Computed values

Task: estimate the harmonic transition-state theory on r²SCAN+rVV10//rev-vdW-DF2 result for the CH3CC + O → CH2CC + OH reaction with all species adsorbed on Ru(0001) (remark: the same calculation in rev-vdW-DF2 missed its lab check on barriers).
Answer: log10 of the forward reaction rate per site in s⁻¹ at unit coverages and 200 °C -3.6, log10 of the forward reaction rate per site in s⁻¹ at unit coverages and 300 °C -0.8, log10 of the forward reaction rate per site in s⁻¹ at unit coverages and 400 °C 1.1 and 300 °C reverse rate constant per site at unit coverages, log10(k/s⁻¹) 6.4